Calculated properties

1. β-Si₃N₄ (space group P6₃/m, #176), Pd atom occupying a Si lattice site (Pd_Si), μ_tot(q = -1) = 3 μB, μ_tot(q = -2) = 2 μB: DD-r²SCAN (remark: the spin is unsure) ΔQ (-1/-2) 2.17 amu^½ Å, maximum displacement of any atom between the q = -1 and q = -2 geometries 0.18 Å
2. single N adatom per surface supercell on Al-terminated θ-phase CuAl₂(001), cell cross-section parallel to the surface: 144 Å²: LAK + Boltzmann transport (remark: the same calculation in r2SCAN missed its lab check on pure metals) complement of the specularity parameter, 1 - p (0 for specular scattering) 0.340, surface-scattering contribution to the resistivity–thickness product per surface, thick-film limit 6.87 μΩ cm nm, per-defect diffuse scattering cross section 23.1 Å², excess ρ·t over the clean surface for a normalized defect density of 1 nm⁻² 4.67 μΩ cm nm
3. gaseous W(CO)4(N2), name: tetracarbonyl(dinitrogen)tungsten: ωB97M-V//ωB97X-D3(BJ) carbon 2p content of the orbital containing the added electron in the relaxed negative ion 34 %, tungsten 5d content of the orbital containing the added electron in the relaxed negative ion 21 %, oxygen 2p content of the orbital containing the added electron in the relaxed negative ion 13 %, nitrogen 2p content of the orbital containing the added electron in the relaxed negative ion 13 %, tungsten 6s content of the orbital containing the added electron in the relaxed negative ion 5 %, fraction of the excess-electron orbital not spanned by the occupied free-atom shells at the anion equilibrium geometry 9 %
4. amorphous InZnO_x (In/Zn = 1/3), O atom (neighbours Zn at 1.94 Å (which has 4 O), Zn at 2.01 Å (4 O), Zn at 2.03 Å (4 O), In at 2.06 Å (5 O)), quench 3, defect-free, rearranged to lower energy, 1 eV broadening, energies calibrated to expt. ZnO peak: LAK with a full core hole on r²SCAN geometries (remark: not checked against measurements; a learned potential made the glass) O K-edge XAS peak cross-section (1st of 4 peaks) 0.74 Mb, σ_peak (O K-edge, 2nd of 4 peaks) 0.90 Mb, absolute height of the 3rd of 4 oxygen K-edge absorption peaks 0.48 Mb, σ_peak (O K-edge, peak 4 of 4) 0.48 Mb
5. co-substituted layered hexagonal AlN (no buckling allowed) with Hf at a cation fraction of 4.17% and C at an anion fraction of 4.17%, no applied stress, one SQS realization with cell contents Al₄₆Hf₂C₂N₄₆: DFT (PBEsol) (remark: the same calculation in HSE06 missed its lab check) theoretical bandgap (counting any defect levels) 3.05 eV
6. amorphous multicomponent oxide with In, Ga and Zn cations in a mole ratio of 4:1:1, In atom (neighbours O at 2.05, 2.09, 2.14 and 2.20 Å; H at 1.85 Å; nearest metal In at 3.08 Å; 1.85 Å from the defect) at interstitial H (charge -1; as H on metal; nearest metals In at 1.9 Å, In at 2.1 Å, In at 2.9 Å, In at 3.0 Å and Zn at 3.4 Å): HSE06 ΔSCF on r²SCAN geometries (remark: not checked against measurements; a learned potential made the glass; usually not the lowest form at this charge; without the cell's charged background, about 0.2 eV higher per unit of positive charge) In 3d chemical shift in binding energy, referenced to the average of all In sites in the defect-free film -0.07 eV
7. regular Si-O bond near the interface of Al2O3 on Si(001), 0.0 Å into the Si from interface 1, the upper (001) face of Si against Al2O3, total charge 0, reaction: Si-O + H2O → Si-OH + H-O: DFT (r2SCAN) (remark: one path at one site in one model; the bonds that change differ from those named; only H's modes are counted; not checked against measurements) ΔE_ZPE‡ (forward, H) -0.054 eV, ΔZPE of the forward barrier for D -0.038 eV, zero-point energy correction to the reverse barrier for hydrogen -0.046 eV, ZPVE correction to the reverse reaction barrier with D -0.032 eV, ZPE(final state) − ZPE(initial state), H isotope -0.008 eV, ZPE correction to ΔE_rxn with D in place of H -0.006 eV
8. [Pb(OH)(H₂O)₄]⁺(aq), roughly square pyramidal, singlet: B3LYP-D4/C-PCM with 12 explicit outer waters mean lead–oxygen distance for coordinated OH⁻ 2.284 Å, average Pb–O_w bond distance 2.663 Å, mean number of H-bonds donated by the solute to the outer waters 8, mean count of accepted hydrogen bonds from outer-sphere water 5.5
9. 1L-SnTe in the SnS-type phase, at +2% strain along the armchair axis with the other axis held, uniform polarization reversal at fixed lattice, s is the path length over all atoms: r²SCAN+rVV10 (remark: not checked against measurements) energy difference ΔE from the initial state, evaluated at s = 0.06 Å 3.5 meV per 4-atom cell, energy difference ΔE from the initial state, evaluated at s = 0.14 Å 12.7 meV per 4-atom cell, energy difference ΔE from the initial state, evaluated at s = 0.21 Å 22.6 meV per 4-atom cell, energy difference ΔE from the initial state, evaluated at s = 0.29 Å 29.2 meV per 4-atom cell, energy difference ΔE from the initial state, evaluated at s = 0.37 Å 31.2 meV per 4-atom cell
10. H-transfer step HCOOH(ad) + hfac(ad) → HCOO(ad) + hfacH(ad) on the (211) facet of Ir, Hhfac: hexafluoroacetylacetone (enol), hfac: hexafluoroacetylacetonate: RPBE//rev-vdW-DF2 (remark: not checked against measurements) ΔE_r (each adsorbed species calculated separately) -0.58 eV
11. sinoite (Si₂ON₂), Mo atom occupying a Si lattice site (Mo_Si): r²SCAN with HSE06 band edges (remark: such peaks were too low in GaN) emission peak energy for radiative electron capture in charge state +1 3.26 eV
12. beta-Ga2O3 (space group C2/m), vacancy of O next to a vacancy of O, charge 0, on the O site with 3 Ga at 1.84 to 1.94 Å, atom: O with 4 Ga at 1.93 to 2.07 Å, 3.0 Å from the defect: PBEsol ΔSCF on r²SCAN geometries (remark: such values missed their lab check) O 1s core-level shift relative to the same site in the perfect crystal -0.35 eV, O 1s XPS chemical shift vs. the mean of all oxygen sites in the defect-free crystal -0.24 eV